Computed values

Formula & System & Functional & Remark & Ionization potential (IP) [eV] \\
\hline
GaInSe$_{2}$ & 2D form & GGA-PBEsol & doubtful & 5.85 \\
SSeSn$_{2}$ & 2D form, on the lattice of Pb2SSe & GGA-PBE & doubtful: the k-points may have missed a band edge, or a crossing of bands & 4.83 \\
GaIn$_{3}$Se$_{4}$ & 2D form & HSE06@PBE & doubtful & 6.39 \\
GaInTe$_{2}$ & 2D form & GGA-PBE & doubtful & 5.41 \\
GeMnP$_{2}$Se$_{6}$ & 2D form & LDA & - & 5.13 \\
MoTe$_{4}$W & 2D form, +2% biaxial strain in its plane & GGA-PBE & - & 4.81 \\
tungsten(IV) telluride & 2D form & WC & - & 4.83 \\
GST-124 & 2D form, on the lattice of SnSb2Te4 & r²SCAN & - & 5.14 \\
Sb$_{2}$SnTe$_{4}$ & 2D form, -1.2% biaxial strain in its plane & GGA-PBEsol & - & 4.85 \\
Pt2Se3Te & sheet & vdW-DF2 & doubtful & 5.25 \\
ZrS2 & sheet, +2% uniaxial strain along a shortest lattice vector & HSE & - & 7.05 \\
BiGeInTe$_{4}$ & 2D form, -1% biaxial strain in its plane & GGA-PBE & doubtful & 4.85 \\
GeSb2Se2Te2 & sheet, +1.5% uniaxial strain along a shortest lattice vector & GGA-PBEsol & doubtful & 5.65 \\
boron monophosphide & 2D form & RPBE & - & 5.08 \\
GaInS$_{2}$ & 2D form, -1.5% uniaxial strain in its plane, at right angles to a shortest lattice vector & GGA-PBEsol & doubtful & 6.19 \\
SSeW & 2D form & LDA & doubtful & 5.33 \\
BiSSbTe$_{2}$ & 2D form & TPSS & - & 5.26 \\
BiInS$_{3}$ & 2D form & HSE03 & - & 6.44 \\
GaSbSeTe$_{2}$ & 2D form, on the lattice of InSbSeTe2 & r²SCAN & doubtful & 5.12 \\
SSeV & 2D form & GGA-PBE & doubtful & 5.84 \\
platinum disulphide & 2D form & SCAN & - & 6.68 \\
hafnium(IV) sulfide & 2D form & r²SCAN & - & 6.75 \\
InSb$_{3}$Te$_{6}$ & 2D form, on the lattice of BiSb3Te6 & HSE & doubtful & 5.43 \\
InSe & sheet, +1% biaxial strain in its plane & GGA-PBE & - & 5.90 \\
SnCdSSe & sheet, +1.6% biaxial strain in its plane & SCAN & doubtful & 4.56 \\
SSb$_{8}$Se$_{6}$Te$_{5}$ & 2D form, +1% biaxial strain in its plane & GGA-PBE & doubtful & 4.53 \\
chromic bromide & 2D form & r²SCAN & - & 7.00 \\
P$_{2}$S$_{2}$Se & 2D form, on the lattice of As2SeS2 & GGA-PBEsol & - & 6.02 \\
HfPtSSe$_{3}$ & 2D form, +1% biaxial strain in its plane & GGA-PBE & doubtful & 5.45 \\
germanium(II) sulfide & 2D form, +0.5% biaxial strain in its plane & HSEsol & doubtful: the k-points may have missed a band edge, or a crossing of bands & 5.65 \\
ZrSnS4 & sheet, -1% biaxial strain in its plane & LDA & - & 6.55 \\
HfPtS$_{4}$ & 2D form, +1.5% biaxial strain in its plane & GGA-PBEsol & - & 6.14 \\